Calculated properties

When Ba₃SrCa₂Pd₃Ag₃ (C2) is calculated with PBEsol, the cell volume per atom is 28.4 A^3/atom.

We ran r2SCAN+SOC on IrAl₆Si₂ (P6̄2m) and found that its cell volume per atom is 16.0 A^3/atom.

We ran r²SCAN on SrPbSSe (R3m) and found that its cell volume per atom is 28.8 A^3/atom.

We ran PBEsol on CoPt₂ (I4₁/amd) and found that its cell volume per atom is 13.7 A^3/atom.